With PBEsol+DMFT, we obtain for Ba3MnSn2O9 (P-3m1) a max. long-lived d moment (PM state) of 3.003 Bohr magnetons and a largest equal-time local magnetic moment of any d shell of 3.200 Bohr magnetons.
Calculations on CaNi4Sb2 (P42/mnm) with PBEsol+DMFT yield a max. long-lived d moment (PM state) of 0.138 Bohr magnetons, a largest equal-time local magnetic moment of any d shell of 0.982 Bohr magnetons and a quasiparticle mass enhancement 1/Z of 1.544.
With PBEsol+DMFT, we obtain for Mg3Y3RhPd2 (P-62m) a max. long-lived d moment (PM state) of 0.027 Bohr magnetons, a largest equal-time local magnetic moment of any d shell of 1.002 Bohr magnetons and a quasiparticle mass enhancement 1/Z of 1.007.
With PBEsol+DMFT, we obtain for a neutral S vacancy (next to 1 Al, 1 Cu and 2 Ti) in CuAlTiS4 (Imma) (28-atom cell) a max. long-lived d moment (PM state) of 0.403 Bohr magnetons and a largest equal-time local magnetic moment of any d shell of 1.504 Bohr magnetons.
With PBEsol+DMFT, we obtain for the (11-20) surface plane of MnMoP2 (P63/mmc) (8.0-Å-thick slab) a max. long-lived d moment (PM state) of 1.142 Bohr magnetons, a largest equal-time local magnetic moment of any d shell of 2.093 Bohr magnetons and a quasiparticle mass enhancement 1/Z of 1.865.
Calculations on the (110) surface plane of Co4PtNi (Pmm2) (6.2-Å-thick slab) with PBEsol+DMFT yield a max. long-lived d moment (PM state) of 1.274 Bohr magnetons, a largest equal-time local magnetic moment of any d shell of 1.782 Bohr magnetons and a quasiparticle mass enhancement 1/Z of 2.857.
Calculations on a neutral H interstitial in SrCr2As2 (I4/mmm) (25-atom supercell) with PBEsol+DMFT (remark: not the ground state) yield a max. long-lived d moment (PM state) of 3.178 Bohr magnetons and a largest equal-time local magnetic moment of any d shell of 3.525 Bohr magnetons.
Calculations on the (001) surface plane of Ru2CoAl2 (I4/mmm) (14.0-Å-thick slab) with PBEsol+DMFT yield a max. long-lived d moment (PM state) of 1.599 Bohr magnetons, a largest equal-time local magnetic moment of any d shell of 1.925 Bohr magnetons and a quasiparticle mass enhancement 1/Z of 2.842.
Calculations on dicobalt carbide (Co2C) (Pnnm) with PBEsol+DMFT yield a max. long-lived d moment (PM state) of 0.197 Bohr magnetons, a largest equal-time local magnetic moment of any d shell of 1.446 Bohr magnetons and a quasiparticle mass enhancement 1/Z of 1.496.
With PBEsol+DMFT, we obtain for Ni4CoAu2In3 (Pm) a max. long-lived d moment (PM state) of 1.587 Bohr magnetons and a largest equal-time local magnetic moment of any d shell of 1.844 Bohr magnetons.
With PBEsol+DMFT, we obtain for Ti3Fe2Al (P4/mmm) a max. long-lived d moment (PM state) of 0.288 Bohr magnetons, a largest equal-time local magnetic moment of any d shell of 1.698 Bohr magnetons and a quasiparticle mass enhancement 1/Z of 1.350.
With PBEsol+DMFT, we obtain for a neutral Ir vacancy (next to 2 Co, 8 Ir and 2 Ni) in Ir6CoNi (C2/m) (32-atom cell) a max. long-lived d moment (PM state) of 0.639 Bohr magnetons and a largest equal-time local magnetic moment of any d shell of 1.602 Bohr magnetons.
With PBEsol+DMFT, we obtain for the (100) surface plane of Li2TlMnBr6 (P-1) (10.4-Å-thick slab) a max. long-lived d moment (PM state) of 4.179 Bohr magnetons and a largest equal-time local magnetic moment of any d shell of 4.266 Bohr magnetons.
Calculations on TiMnS4 (P2/m) with PBEsol+DMFT yield a max. long-lived d moment (PM state) of 2.930 Bohr magnetons and a largest equal-time local magnetic moment of any d shell of 3.198 Bohr magnetons.
Calculations on a neutral As monovacancy (next to 3 Ni) in Sr2NiCuAs2 (P-6m2) (24-atom supercell) with PBEsol+DMFT yield a max. long-lived d moment (PM state) of 0.193 Bohr magnetons and a largest equal-time local magnetic moment of any d shell of 0.925 Bohr magnetons.
With PBEsol+DMFT, we obtain for Cs2NiBr5 (I4mm) a max. long-lived d moment (PM state) of 1.088 Bohr magnetons and a largest equal-time local magnetic moment of any d shell of 1.429 Bohr magnetons.
Calculations on Zn incorporated on the Cu sublattice in Co7Cu (Fm-3m) (1 out of 4) with PBEsol+DMFT yield a max. long-lived d moment (PM state) of 0.817 Bohr magnetons and a largest equal-time local magnetic moment of any d shell of 1.610 Bohr magnetons.
Calculations on the (001) surface plane of Mn2VS4 (C2/m) (10.4-Å-thick slab) with PBEsol+DMFT yield a max. long-lived d moment (PM state) of 3.253 Bohr magnetons and a largest equal-time local magnetic moment of any d shell of 3.483 Bohr magnetons.
Calculations on Pd incorporated on the Hf sublattice in dihafnium sulfide (Hf2S) (P63/mmc) (1 out of 16) with PBEsol+DMFT yield a max. long-lived d moment (PM state) of 0.057 Bohr magnetons and a largest equal-time local magnetic moment of any d shell of 0.815 Bohr magnetons.
With PBEsol+DMFT, we obtain for the (100) surface of MnFeAl2 (I-4m2) (5.4 Å film) a max. long-lived d moment (PM state) of 3.483 Bohr magnetons and a largest equal-time local magnetic moment of any d shell of 3.624 Bohr magnetons.
Calculations on Cr incorporated on the Mo sublattice in cubic BaMoO3 (1 out of 8) with PBEsol+DMFT yield a max. long-lived d moment (PM state) of 2.834 Bohr magnetons and a largest equal-time local magnetic moment of any d shell of 2.992 Bohr magnetons.
Calculations on K incorporated on the Rb sublattice in RbMgCrF6 (P312) (16.7% K doping) with PBEsol+DMFT yield a max. long-lived d moment (PM state) of 2.929 Bohr magnetons and a largest equal-time local magnetic moment of any d shell of 3.012 Bohr magnetons.
With PBEsol+DMFT, we obtain for a neutral Cr monovacancy in CrMn5Fe2 (I4/mmm) (32-atom supercell) a max. long-lived d moment (PM state) of 3.278 Bohr magnetons and a largest equal-time local magnetic moment of any d shell of 3.518 Bohr magnetons.
Calculations on the (010) surface of V2IrTe6 (C2/m) (5.9 Å film) with PBEsol+DMFT yield a max. long-lived d moment (PM state) of 0.452 Bohr magnetons, a largest equal-time local magnetic moment of any d shell of 1.989 Bohr magnetons and a quasiparticle mass enhancement 1/Z of 1.174.